Computed values

At the r²SCAN level, HfTaNb2N4 (C2/m) (+2% uniaxial strain along [100]) shows a N(E) within ~0.2 eV of EF of 0.301 states/eV per atom.
According to GFN1-xTB (tight binding), NbMoS2Se2 (Cm, no. 8) has a N(E) within ~0.2 eV of EF of 0.733 states/eV per atom.
At the GGA-PBEsol level, Co2PdFe (P2_1/m, no. 11) (-2.25% (001) biaxial strain) shows a N(E) within ~0.2 eV of EF of 1.050 states/eV per atom, a spin polarization around the Fermi energy of -69.60 %, a largest on-site spin moment of 2.564 μB, an E_strain of 6.384 meV per atom and an average in-plane stress (tensile positive) of -4.455 GPa.
According to rev-vdW-DF2, MgCuO2 (P4/nmm) (on the lattice of MgSnO2) (remark: doubtful) has a N(E) within ~0.2 eV of EF of 0.337 states/eV per atom.
At the LAK level, SnSeTe (P6_3mc, no. 186) (at 1.5 GPa) shows a N(E) within ~0.2 eV of EF of 0.500 states/eV per atom.
At the r²SCAN level, Ti2IrPdSi4 (Pm) (-1.5% biaxial strain in the (001) plane) shows a N(E) within ~0.2 eV of EF of 0.514 states/eV per atom, an E_strain of 2.525 meV per atom and an average in-plane stress (tensile positive) of -1.653 GPa.
At the GGA-PBE level, Nb3Mo3PtAl (R3, no. 146) (uniaxial ε_[0001] = +2%, ε⊥ = 0) shows a N(E) within ~0.2 eV of EF of 1.293 states/eV per atom, an E_strain of 5.649 meV per atom and an axial stress under uniaxial loading (tensile positive) of 5.682 GPa.
According to r²SCAN, titanium monosilicide (TiSi) (Cmmm, no. 65) (-1.2% (100) biaxial strain) has a N(E) within ~0.2 eV of EF of 0.511 states/eV per atom.
At the GGA-PBE level, Ca2FeNbO6 (P4/mmm, no. 123) shows a N(E) within ~0.2 eV of EF of 0.302 states/eV per atom, a spin polarization around the Fermi energy of -45.60 % and a largest on-site spin moment of 2.803 μB.
At the GGA-PBEsol level, ferrous chloride (FeCl2) (R-3m, no. 166) ((0001)-plane biaxial strain: +1.5%, cell clamped out of plane) shows a N(E) within ~0.2 eV of EF of 0.818 states/eV per atom, an average Fermi velocity of 1.487 10⁵ m/s, a spin polarization around the Fermi energy of -100 % and a largest on-site spin moment of 3.428 μB. Experimentally, unstrained FeCl2 (hexagonal, R-3m) has an ordered moment of 4.4 μB (for Fe, neutron diffraction).
At the GGA-PBEsol level, YTaAg3Ga3 (P-4m2) (remark: doubtful) shows a N(E) within ~0.2 eV of EF of 0.516 states/eV per atom.
At the r²SCAN level, CsInSn2O6 (P4/mmm, no. 123) (remark: doubtful) shows a N(E) within ~0.2 eV of EF of 0.025 states/eV per atom.
At the WC level, Re3Mn3In2C2 (P4mm, no. 99) (remark: not the ground state) shows a N(E) within ~0.2 eV of EF of 0.961 states/eV per atom, a spin polarization around the Fermi energy of 2.38 % and a largest on-site spin moment of 2.128 μB.
At the revPBE+D3(BJ) level, Li3Hg (Fm-3m) (+1.6% biaxial strain in the (110) plane) shows a N(E) within ~0.2 eV of EF of 0.415 states/eV per atom and an average Fermi velocity of 7.934 10⁵ m/s.
According to GGA-PBEsol, Zr2Nb3CN4 (Immm, no. 71) has a N(E) within ~0.2 eV of EF of 0.403 states/eV per atom.
At the PBE+D3(BJ) level, 1T-nickel ditelluride (+2% (0001) biaxial strain) shows a N(E) within ~0.2 eV of EF of 0.525 states/eV per atom, an average Fermi velocity of 6.013 10⁵ m/s, an E_strain of 7.299 meV per atom and an average in-plane stress (tensile positive) of 2.618 GPa.
According to PBE+D3(BJ), Ag2Ga2SSe3 (P3m1, no. 156) (in the In2Ga2SSe3 lattice) has a N(E) within ~0.2 eV of EF of 0.732 states/eV per atom.
At the AM05 level, Hf3W3Ga2 (R32, no. 155) (+1.5% (0001) biaxial strain) shows a N(E) within ~0.2 eV of EF of 0.996 states/eV per atom.
According to MS2, PbSiCSn (Pmm2, no. 25) has a N(E) within ~0.2 eV of EF of 0.262 states/eV per atom and an average Fermi velocity of 8.606 10⁵ m/s.
At the vdW-DF2 level, TiTaW2Mo4 (P4/mmm, no. 123) (+0.75% (001) biaxial strain) shows a N(E) within ~0.2 eV of EF of 0.645 states/eV per atom, an E_strain of 2.336 meV per atom and an average in-plane stress (tensile positive) of 2.886 GPa.
At the PBE+D3(BJ) level, a sheet of CuSnO2 shows a N(E) within ~0.2 eV of EF of 0.238 states/eV per atom.
According to GGA-PBE, MgSn5As4 (P-42m, no. 111) (remark: doubtful) has a N(E) within ~0.2 eV of EF of 0.265 states/eV per atom.
At the GGA-PBE level, ordered W0.5Mo0.5N (P-6m2, no. 187) (in the TaMoN2 lattice) shows a N(E) within ~0.2 eV of EF of 0.601 states/eV per atom.
At the LDA level, SnBiSbS4 (R3m) (on the lattice of SnBiSbSe4) shows a N(E) within ~0.2 eV of EF of 0.611 states/eV per atom.
At the r²SCAN level, TiTaNbC3 (I4mm, no. 107) shows a N(E) within ~0.2 eV of EF of 0.315 states/eV per atom.
According to GGA-PBE, Cu2OSe (P-6m2, no. 187) has a N(E) within ~0.2 eV of EF of 0.686 states/eV per atom and an average Fermi velocity of 2.654 10⁵ m/s.
According to GGA-PBE, ordered InP0.5Sb0.5 (R3m, no. 160) (remark: doubtful) has a N(E) within ~0.2 eV of EF of 0.063 states/eV per atom.
At the rVV10 level, Co2Au3In3 (P3m1) shows a N(E) within ~0.2 eV of EF of 0.637 states/eV per atom, a spin polarization around the Fermi energy of -29.75 % and a largest on-site spin moment of 1.777 μB.
According to GGA-PBE, Mg6As3Bi (R-3m, no. 166) (+0.75% (0001) biaxial strain) has a N(E) within ~0.2 eV of EF of 0.210 states/eV per atom.
According to LDA, SrZrFe4 (F-43m, no. 216) (ferromagnetic order) has a N(E) within ~0.2 eV of EF of 1.203 states/eV per atom, a spin polarization around the Fermi energy of -24.38 % and a largest on-site spin moment of 1.976 μB.
At the GGA-PBE level, Nb4CN2 (I4/mmm) (-1.5% biaxial strain in the (001) plane) shows a N(E) within ~0.2 eV of EF of 0.474 states/eV per atom, an E_strain of 11.45 meV per atom and an average in-plane stress (tensile positive) of -10.01 GPa.
According to GGA-PBE, L12 Pt3Fe (Pm-3m) (remark: not the ground state) has a N(E) within ~0.2 eV of EF of 1.107 states/eV per atom, an average Fermi velocity of 3.171 10⁵ m/s, a spin polarization around the Fermi energy of -36.29 % and a largest on-site spin moment of 3.259 μB. As measured, it has an ordered moment of 3.3 μB (for Fe).